First-principles data

Q: What does DFT-r2SCAN give for Bi2MgHfO6 (space group R3, #146) (at a temperature of 300 K)?
A: The lattice thermal conductivity within one 100 nm grain (a) is 1.9 W/(m K), the lattice thermal conductivity within one 100 nm grain (b) is 1.9 W/(m K) and the lattice thermal conductivity within one 100 nm grain (c) is 1.7 W/(m K).

Q: What does DFT-r2SCAN give for α-OsP4 (at a temperature of 600 K)?
A: The lattice thermal conductivity within one 100 nm grain (a) is 5.0 W/(m K), the lattice thermal conductivity within one 100 nm grain (b) is 5.3 W/(m K) and the lattice thermal conductivity within one 100 nm grain (c) is 6.2 W/(m K).